When Cu1 In3 Ni1 (P3m1) is calculated with r²SCAN+rVV10, the shear modulus is 49 GPa and the Young's modulus is 127 GPa.

We ran TDDFT on the F centre (PBE0, in an embedded cluster) on Cl4 Mg1 Rb2 (I4/mmm) and found that its mean energy of the F centre's absorption band by TDDFT is 2.67 eV, its photon energy of the lowest part of the F centre's band by TDDFT is 2.48 eV and its splitting of the F centre's band by TDDFT is 0.29 eV.